Q: What does HSE06 give for Ca4Y7PbO16 [C2/m] (far pair)?
A: The shortest Pb–Pb distance is 6.788 Å.

Task: estimate the r2SCAN result for Ta7PbW8 [C2/m, No. 12] (close dopant pair).
Answer: shortest Pb–Pb distance 3.070 Å

Task: estimate the r2SCAN result for CaCu4Al7Pb [P1, No. 1] (two solute atoms far from each other).
Answer: shortest Pb–Pb distance 4.335 Å